Computed values

Formula  Space group  Case  Method  Remark  Highest zone-center phonon frequency [cm⁻¹]
Al4 Cu1 Ir1  No. 124  -  HSE  without LO-TO splitting  368
In2Ga2S3Se  Cm  +1% biaxial strain in the (100) plane  SevenNet-0+D3(BJ) (machine-learned potential)  without LO-TO splitting  307
Au6 Co1 Fe2 Zr3  No. 12  -  PET-OMat-S (machine-learned potential)  without LO-TO splitting  200
As1 Rh1 Te1  No. 198  -  GGA-PBEsol  without LO-TO splitting  248